PBEsol gives the band of the bend of OH bonded to Hf and Si (one mode per cell) at the reacting site after the step Hf-O-H* + SiMe3(NMe2) → Hf-O-SiMe3* + HNMe2 (earlier: HfCl4 binds at O-H and loses Cl as HCl, then H2O replaces the grafted group's Cl with OH, releasing HCl (three times)) on hydroxylated α-cristobalite SiO₂(101) (single silanols, 4.9 OH/nm²) (A_cell = 1.6 nm²) (remark: not checked against measurements; another conformer than in r2SCAN+rVV10; a dipole slope is far from the other methods'; the product may have lower forms; rough, from few k-points) an infrared intensity (per cell, summed over both in-plane directions) of 310 km/mol.